Simulation summary

r2SCAN+rVV10 gives an unsupported 12-cation-layer HfO2 (110) slab cleaved from the monoclinic P21/c phase (clean slab) (remark: not checked against measurements) an avg. bond length of surface O (CN = 2) of 1.98 Å, a mean Bader charge of 2-coordinate oxygen at the surface of -1.25 e, an avg. bond length of surface O (CN = 3) of 2.10 Å and a mean Bader charge of 3-coordinate oxygen at the surface of -1.31 e.

r2SCAN+rVV10 gives a free-standing (011) film of 3 cation layers cut from antipolar orthorhombic (Pbca) ZrO2 (indexed on a 10.1 × 5.3 × 5.1 Å cell, bare) (remark: not checked against measurements; the film left that phase as it relaxed, and what it became depends on the search) an avg. bond length of surface O (CN = 2) of 1.97 Å, a mean Bader charge of 2-coordinate oxygen at the surface of -1.23 e, an avg. bond length of surface O (CN = 3) of 2.17 Å and a mean Bader charge of 3-coordinate oxygen at the surface of -1.34 e.

r2SCAN+rVV10 gives a free-standing (011) film of 3 cation layers cut from non-polar orthorhombic (Pbcn) Hf0.5Zr0.5O2 (indexed on a 4.9 × 5.7 × 5.2 Å cell, Hf and Zr in alternate planes, bare) (remark: not checked against measurements; it may have no barrier to the lower form; only metastable) an avg. O bond length (O CN = 2, lower-E_vac side) of 1.98 Å, an average Bader charge QB of oxygen with 2 neighbouring cations at the face where the vacuum level is lower of -1.24 e, an avg. O bond length (O CN = 3, lower-E_vac side) of 2.11 Å and an average Bader charge QB of oxygen with 3 neighbouring cations at the face where the vacuum level is lower of -1.32 e.